BC8 elemental silicon, +2% biaxial strain parallel to (001), zero out-of-plane strain; DFT (PBE); total energy per atom referenced to zero strain 9.431 meV atom⁻¹; avg. in-plane stress (+ = tension) 3.982 GPa
Fe2NiPtB4 in Pm; DFT (PBEsol); V/N 8.4 Å³ per atom
SiGe in P3m1; Tersoff (force field); arithmetic mean of the Voigt and Reuss shear moduli 56.43 GPa; Young's modulus (Voigt–Reuss–Hill average) 139.0 GPa; C<sub>11</sub> 165.9 GPa; C<sub>12</sub> 53.31 GPa; C<sub>13</sub> 40.34 GPa; C<sub>33</sub> 176.9 GPa
trigonal Sn<sub>6</sub>S<sub>5</sub>Se in P-3m1; DFT-LDA (remark: without LO-TO splitting); highest-frequency Γ mode without LO–TO splitting 229 cm^-1
orthorhombic FeCoPtNi in Pmmm, (001) in-plane biaxial strain of -0.75%; SevenNet-l3i5 (machine-learned potential); total energy per atom referenced to zero strain 1.328 meV atom⁻¹; avg. in-plane stress (+ = tension) -2.357 GPa
Mo<sub>2</sub>SeTe<sub>3</sub>, isolated sheet, uniaxially strained in-plane by +0.5%, normal to a shortest lattice vector; DFT (r2SCAN) (remark: doubtful); CBM depth below vacuum 3.60 eV
trigonal InAlB<sub>2</sub>N<sub>4</sub> in P3m1; PBE+D3(BJ); DOS near E<sub>F</sub> (about ±0.2 eV) 0.306 states/eV per atom
trigonal Ba<sub>3</sub>P<sub>6</sub>N<sub>8</sub>O<sub>6</sub> in P-3, [1-100], [11-20] shear strain component = +4.5%; MACE-MPA-0 (machine-learned potential); total energy per atom referenced to zero strain 5.952 meV atom⁻¹; shear stress τ 3.182 GPa
orthorhombic Pb<sub>3</sub>HfTi<sub>2</sub>Se<sub>9</sub> in Cmmm; rSCAN (remark: doubtful: it includes the strain energy of another functional's geometry); formation enthalpy -0.82 eV per atom
Ba2 In1 Nd1 in Fm$\bar{3}$m; DFT (PBE); DOS near E<sub>F</sub> (about ±0.2 eV) 5.096 states/eV per atom; mean Fermi speed 0.686 10⁵ m/s; spin polarization near E<sub>F</sub> 82.66 %; largest atomic spin magnetic moment 3.479 μB
hexagonal W<sub>2</sub>SeTe<sub>3</sub> in P-6m2, P3m1 atomic arrangement with 15% mixed pairs; r2SCAN+rVV10; reciprocal of the direction-averaged inverse hole effective mass 0.586 m_e; relative energy vs. the P3m1 ordering with 20% heteroatomic pairs 2.151 meV atom⁻¹
W3SnS6Se2 in Pm; GFN1-xTB (tight binding); V/N 18.0 Å³ per atom
trigonal MoSiC<sub>2</sub> in P3m1, P3m1 atomic arrangement with 38% mixed pairs; DFT (PBE); DOS near E<sub>F</sub> (about ±0.4 eV) 0.438 states/eV per atom; relative energy vs. the P3m1 ordering with 25% heteroatomic pairs 63.00 meV atom⁻¹
corundum-type Mg4Ta2O9 in P-3c1, +3% biaxial strain in the (11-20) plane, other dimensions held; DFT (r2SCAN); average nearest-neighbor distance ⟨d<sub>NN</sub>⟩ 1.986 Å; smallest first-neighbour distance of tantalum 1.911 Å; maximum distance from Ta to its first-shell neighbors 2.158 Å
rhombohedral ScB<sub>4</sub>N<sub>5</sub> in R3m; MACE-MPA-0 (machine-learned potential); lowest q = 0 optical phonon frequency ν<sub>opt</sub> (minus sign if imaginary) 69.97 cm^-1
tetragonal Li<sub>4</sub>PH in I4<sub>1</sub>/a; DFT (PBEsol); calculated band gap 1.09 eV